Task: estimate the DFT (PBEsol) result for a (10$\bar{1}$0)-oriented surface of NbTaC$_{2}$ [R$\bar{3}$m, no. 166] (5.4 Å film).
Answer: E$_{surf}$ 3.60 J/m^2

Task: estimate the DFT (PBE) result for the (100) surface of Cu3Sn [Pmmn] (8.7 Å film).
Answer: E$_{surf}$ 0.86 J/m^2

Q: What does DFT (r2SCAN) give for the (0001) surface of alpha-quartz SiO2 [P3221] (5.5 Å film)?
A: The E$_{surf}$ is 2.58 J/m^2.
In the lab, SiO2 (quartz, P3121) shows a mean surface energy of 0.78 J/m² (powder).

Q: What does MEAM (force field) give for a (110)-oriented surface of rock-salt NbC [Fm$\bar{3}$m, no. 225] (9.4 Å film)?
A: The E$_{surf}$ is 2.63 J/m^2.
When NbC (Fm-3m) is measured, the mean surface energy is 2.35 J/m².